r2SCAN run on Ba2Ag3Zn2 (C2/m) finished: interband ε2 (3 eV) = 6.0, interband ε2 (5 eV) = 3.6